{"formula": "bilayer of MoSiGeN4 (N-Si-N-Mo-N-Ge-N from the bottom) on WSi2N4 midway between AbBcBbA BcCaCcB and AbBcBbA CaAbAaC stacking", "case": "bottom-up stacking notation, uppercase anions, strained into a commensurate 1×1 cell", "xc": "rev-vdW-DF2", "remark": "not checked against measurements", "relative stacking energy (reference: AbBcBbA BcCaCcB) [meV per unit cell]": 12.35, "vdW gap d_vdW (atomic plane to atomic plane) [Å]": 3.082, "ΔV (top vacuum − bottom vacuum) [mV]": -569.5}